Simulation summary

We ran HSE06 on r²SCAN geometries on an O atom (neighbours Zn at 2.00 Å (which has 4 O), Zn at 2.02 Å (4 O), In at 2.20 Å (5 O), Zn at 2.20 Å (5 O); 3.04 Å from the defect) at an O vacancy holding one H (charge 0; as H on metal; the missing O was bonded to 1 In and 3 Zn; nearest metals Zn at 1.6 Å, In at 2.1 Å, Zn at 2.1 Å, Zn at 2.1 Å and Zn at 3.1 Å) in amorphous In-Zn mixed oxide with a molar In-to-Zn ratio of 1:3 (remark: a learned potential made the glass; it may ionize in a larger cell; this form is never the stable one in HSE06) and found that its net s spin on the atom (in its PAW sphere) is 0.007 electrons and its net p spin on the atom (in its PAW sphere) is 0.059 electrons.